Calculated properties

Within DFT-r2SCAN, the (001) face of lanthanum copper germanide LaCuGe2 (space group Cmcm) (d_slab = 6.3 Å) is found to have a N(E) within ~0.2 eV of EF of 0.655 states/eV per atom.
Nb substituting for Hf in HfTi5AlC3 (space group R3m) (1 in 4) was studied in DFT-r2SCAN, where its substitution energy equals 0.1 eV.
Within vdW-DF3-opt2, the (101) face of intermetallic BaCaGa (space group P4/nmm) (d_slab = 8.6 Å) is found to have a N(E) within ~0.2 eV of EF of 1.598 states/eV per atom.
Within DFT-r2SCAN, inverse Heusler Fe2CoGe is found to have a mean atomic volume of 12 Å³/atom.
Within SG4, the (101) face of intermetallic PdTl2 (space group I4/mcm) (d_slab = 10.9 Å) is found to have an E_vac − EF of 3.8 eV.
Within HSE12s, Ti incorporated on the Ta sublattice (8-fold site) in intermetallic TaMo (space group I4/mmm) (1/16 substitution) is found to have a N(E) within ~0.4 eV of EF of 0.591 states/eV per atom.
SnCdSTe (space group Pmmn) was studied in DFT-r2SCAN, where its lattice constant a equals 4.233 Å, its unit cell dimension b equals 5.883 Å, its lattice constant c equals 8.489 Å, its crystal density equals 6.140 g/cc, its average distance from each atom to its closest neighbor equals 2.838 Å and its average distance d_avg from Te to the 6 nearest atoms equals 3.081 Å.
Within r2SCAN+SOC, Zr substituting for Sn in NiAs-type IrSn (space group P63/mmc) (12.5% Zr) is found to have a N(E) within ~0.4 eV of EF of 0.495 states/eV per atom.
RhSb3Se8 (space group R-3m) was studied in rev-vdW-DF2, where its N(E) within ~0.4 eV of EF equals 0.411 states/eV per atom.
Within DFT-r2SCAN, the (010) face of cadmium mercury sulfide Cd2HgS3 (space group Cmc21) (d_slab = 10.8 Å) is found to have a surface energy per unit area of 0.3 J m-2.
Within DFT-PBEsol, the (110) surface of NiCuAl2 (space group P4/mmm) (8.2 Å film) is found to have a N(E) within ~0.2 eV of EF of 0.366 states/eV per atom.
intermetallic Pt4NiAu (space group P4/mmm) was studied in DFT-HSE06 (remark: doubtful: it includes the strain energy of another functional's geometry), where its E_form equals -0.1 eV/atom.